Simulation summary

formula	symmetry	functional	refractive index at 29° from [001] at a wavelength of 589 nm	589 nm refractive index along an indicatrix axis inclined at 30° to a	n (E ∥ b, λ = 589 nm)
monoclinic BaCa₂CdCl₈	P2/m	r2SCAN+rVV10 shifted to the HSE06 gap	1.72	1.73	1.75